Crystal	Space group	Functional	Result
B7C2N7	Fmm2	DFT (PBE)	cell volume per atom 12 Å³/atom
rhombohedral BiAgSe₂	R-3m	HSEsol	magnetic moment 0.0 μB per atom
BaCdGe	P-6m2	r2SCAN meta-GGA	density ρ 5.79 g/cm3; cohesive energy of the solid 2.89 eV per atom; Fermi-level density of states 0.26 per eV per atom
Li3Cr2O5	P1	PET-OMat, harmonic (on a structure that the potential relaxed and DFT didn't)	MLIP-predicted lowest ω_opt(Γ) (< 0 if imaginary) 173 cm^-1; MLIP highest zone-center phonon frequency without the non-analytical correction 625 cm^-1; phonon ω_min over cell-doubling q (ML potential, < 0 if imaginary) 92 cm^-1; most negative phonon frequency (MLIP, 0 if no imaginary modes) 0 cm^-1; maximum phonon frequency (machine-learning potential) 665 cm^-1; MLIP-predicted mean phonon wavenumber 370 cm^-1